Simulation summary

## Zn/Ti co-substituted wurtzite AlN with cation-site fractions of 8.33% Zn and 8.33% Ti, (0001) film at +2% biaxial strain, one quasi-random Al40Zn4Ti4N48 cell
DFT (PBEsol) results
remark: not checked against measurements
unit-cell dimension a: 3.207 Å
c-axis lattice parameter: 4.912 Å

## zb-Al0.67Sc0.33N:B with B on 12.5% of cation sites, stress-free, one quasi-random Al26Sc16B6N48 cell
r2SCAN+rVV10 results
remark: not checked against measurements
unit-cell dimension a: 4.460 Å

## Al- and F-doped o-HfO2 (Pca2₁), Al on 6.25% of cation sites and F on 3.12% of anion sites, stress-free, one quasi-random Hf30Al2O62F2 cell
r2SCAN+rVV10 results
remark: not checked against measurements
unit-cell dimension a: 5.238 Å
b-axis lattice parameter: 4.999 Å
c-axis lattice parameter: 5.034 Å

## NbN (niobium(III) nitride) (Fm-3m)
DFT (PBEsol) results
remark: in r2SCAN the structure is unstable, or nearly so, even before it's strained
length of lattice vector a: 4.381 Å
measured: a = 4.388 Å (δ, NaCl type, N-deficient, NbN0.88-NbN0.98)

## zb-GaN:Sc with Sc on 29.2% of cation sites, stress-free, one quasi-random Ga34Sc14N48 cell
DFT-LDA results
unit-cell dimension a: 4.558 Å

## Zr (zirconium) (P63/mmc)
DFT (r2SCAN) results
length of lattice vector a: 3.245 Å
c-axis lattice parameter: 5.155 Å

## polar orthorhombic (Pca21) Hf0.5Zr0.5O2 with La on 6.25% of the cation sites and Ta on 6.25% of the cation sites, stress-free, one quasi-random Hf14Zr14La2Ta2O64 cell
DFT-LDA results
remark: not checked against measurements
unit-cell dimension a: 5.216 Å
b-axis lattice parameter: 5.035 Å
c-axis lattice parameter: 5.048 Å

## zb-Al0.75Sc0.25N:La with La on 8.33% of cation sites, stress-free, one quasi-random Al32Sc12La4N48 cell
DFT (r2SCAN) results
remark: not checked against measurements
unit-cell dimension a: 4.590 Å

## Zn/Hf co-substituted wurtzite AlN with cation-site fractions of 12.5% Zn and 12.5% Hf, stress-free, one quasi-random Al36Zn6Hf6N48 cell
hybrid DFT (HSE06) results
remark: not checked against measurements
unit-cell dimension a: 3.198 Å
c-axis lattice parameter: 5.015 Å

## rutile TiO2, (101) film strained 25% of the way to the lattice of SnO2, space group P1, the ideal rutile cell's axes
r2SCAN+rVV10 results
remark: not checked against measurements; its symmetry isn't settled
length of lattice vector a: 4.620 Å
unit cell parameter b: 4.625 Å
c-axis lattice constant: 2.945 Å
V per formula unit: 31.45 Å^3
largest departure of a unit-cell angle from 90°: 1.0 deg

## AlN, layered hexagonal structure, planar layers (constrained), clamped to the wurtzite phase's (0001) plane at -3% biaxial strain
r2SCAN+rVV10 results
remark: not checked against measurements
unit-cell dimension a: 3.011 Å
c-axis lattice parameter: 4.570 Å

## Al,Gd-codoped polar orthorhombic (Pca2_1) ZrO2 with Al on 6.25% and Gd on 6.25% of the cation sites and compensating vacancies on 3.12% of the O sites, stress-free, one quasi-random Zr28Al2Gd2O62 cell
DFT (r2SCAN) results
remark: not checked against measurements; a more distorted form of the stress-free polar phase is lower
unit-cell dimension a: 5.304 Å
b-axis lattice parameter: 5.086 Å
c-axis lattice parameter: 5.108 Å

## polar orthorhombic (Pca21) Hf0.5Zr0.5O2 with Sc on 6.25% of the cation sites and compensating vacancies on 1.56% of the O sites, (111) film at -1% biaxial strain, one quasi-random Hf15Zr15Sc2O63 cell
DFT (PBEsol) results
remark: not checked against measurements
unit-cell dimension a: 5.206 Å
b-axis lattice parameter: 5.013 Å
c-axis lattice parameter: 5.060 Å

## rutile TiO2 with 2 Dy for Ti and 1 O vacancy in 16 formula units, lowest arrangement found, stress-free, space group P1, the ideal rutile cell's axes a ≤ b
DFT (PBEsol) results
remark: not checked against measurements; the rutile cell is partly reconstructed; the rutile cell can't hold a distortion that may lower it
length of lattice vector a: 4.641 Å
unit cell parameter b: 4.661 Å
c-axis lattice constant: 3.037 Å
V per formula unit: 32.80 Å^3
largest departure of a unit-cell angle from 90°: 3.1 deg

## wurtzite GaN doped with 25% La on the cation sites, stress-free, one quasi-random Ga36La12N48 cell
hybrid DFT (HSE06) results
remark: not checked against measurements
unit-cell dimension a: 3.386 Å
c-axis lattice parameter: 5.412 Å

## zb-GaN:Gd with Gd on 8.33% of cation sites, stress-free, one quasi-random Ga44Gd4N48 cell
r2SCAN+rVV10 results
remark: not checked against measurements
unit-cell dimension a: 4.556 Å